Computed values

- AuAgTe(001) in C2/m, #12, 16.7-Å-thick slab: r2SCAN surface energy 0.31 J/m²
- GaZnIrTi in F-43m, #216: r2SCAN ΔHf -0.57 eV atom⁻¹
- Ga5Sc4Ca(110) in P4/mmm, #123, 7.1-Å-thick slab: HSE06 (remark: doubtful) D(E) averaged from about 0.2 eV below to about 0.2 eV above EF 0.588 states/eV per atom
- MnFe3PtPd in Pmm2, (110) surface, 8.5 Å film: PBEsol (remark: doubtful) D(E) averaged from about 0.2 eV below to about 0.2 eV above EF 1.055 states/eV per atom, spin polarization near EF -35.27 %, largest local spin magnetic moment μ_spin 3.340 μB